| compound | symmetry | case | theory | remark | substitution energy [eV] |
|---|---|---|---|---|---|
| L10 CuNi | - | Pd_Ni center, 1 in 16 | PBEsol | - | -0.11 |
| orthorhombic Li3AsO4 | Pmn21, no. 31 | N_O center (site 3 of 3), 1 in 16 | PBE | doubtful: it includes the strain energy of another functional's geometry | 5.17 |
| rhombohedral ordered Ga0.5Al0.5As | R3m, no. 160 | Be_Al center (site 2 of 2), 1 in 8 | vdW-DF-cx | doubtful: it includes the strain energy of another functional's geometry | 1.20 |
| trigonal Sn2SiGe3 | P3m1, no. 156 | Sb_Sn center (next to 3 Ge and 1 Si), 1 in 8 | WC | doubtful: it includes the strain energy of another functional's geometry | 0.52 |
| cubic Laves phase TiCo2 | - | Ni_Co center, 1 in 16 | r2SCAN | - | -0.25 |
| trigonal InGa2As2Sb | P3m1, no. 156 | Te_Sb center, 1 in 4 | MACE-MPA-0 (machine-learned potential) | - | -0.16 |
| trigonal AlSb | P3m1, no. 156 | Ge_Al center, 1 in 18 | PBEsol | doubtful | 0.97 |
| GeBi2Te4 | - | Ti_Bi center (site 2 of 2) in a sheet, 1 in 8 | PBE | doubtful: it includes the strain energy of another functional's geometry | -0.56 |
| hexagonal Si2CGe | P63mc, no. 186 | B_C center, 1 in 8 | PBEsol | doubtful: it includes the strain energy of another functional's geometry | -1.24 |
| rhombohedral InCu3O2 | R-3m, no. 166 | Cl_O center, 1 in 8 | SevenNet-0 (machine-learned potential) | - | 1.52 |
| monoclinic TiAl3 | C2/m, no. 12 | Mn_Ti center, 1 in 6 | SevenNet-l3i5 (machine-learned potential) | - | 0.32 |
| hexagonal Cu3Sn | P63/mmc, no. 194 | In_Sn center, 1 in 6 | PBEsol | - | 0.08 |
| monoclinic ordered Sn0.125Si0.375Ge0.5 | Cm, no. 8 | Al_Si center (site 1 of 3), 1 in 12 | optB88-vdW | doubtful: it includes the strain energy of another functional's geometry | -0.10 |
| tetragonal ZrSiS | P4/nmm, no. 129 | Sn_Zr center, under -2.4% of biaxial strain in the (001) plane, 1 in 8 | PBEsol | - | 5.14 |
| rhombohedral PbSnSeTe | R3m, no. 160 | Br_Te center, 1 in 7 | PET-OMat-S (machine-learned potential) | - | -0.56 |
| cubic SnO2 | Pa-3, no. 205 | Cr_Sn center, 1 in 8 | optB88-vdW | doubtful: it includes the strain energy of another functional's geometry | -0.43 |
| cubic NbO | Pm-3m, no. 221 | N_O center, 1 in 12 | r2SCAN | - | 1.90 |
| rhombohedral Mg2PCl | R3m, no. 160 | Te_Cl center, 1 in 7 | PBE | - | 1.10 |
| hexagonal LiHg3 | P63/mmc, no. 194 | Ag_Li center, 1 in 6 | PBEsol | doubtful: it includes the strain energy of another functional's geometry | 0.93 |
| hexagonal ordered W0.75Mo0.25Se2 | P-6m2, no. 187 | Sb_W center (site 2 of 2), 1 in 9 | rev-vdW-DF2 | - | 4.15 |
| γ-Ge3N4 | Fd-3m, no. 227 | In_Ge center (4-fold site), 1 in 12 | r2SCAN | doubtful: it includes the strain energy of another functional's geometry | 2.09 |
| half-Heusler TiPtGe | F-43m | Au substituting for Pt, 1 in 8 | r2SCAN | doubtful: it includes the strain energy of another functional's geometry | 2.51 |
| monoclinic ordered Si0.5Ge0.5 | P21, no. 4 | Sb_Si center (site 7 of 8), 1 in 16 | PBEsol | doubtful: it includes the strain energy of another functional's geometry | 0.80 |
| monoclinic ordered MgS0.5Se0.5 | C2/m, no. 12 | Br_S center, under -2.4% of biaxial strain in the (11-20) plane ({110} on the underlying cubic axes), 1 in 9 | PET-OMat-S (machine-learned potential) | - | 1.26 |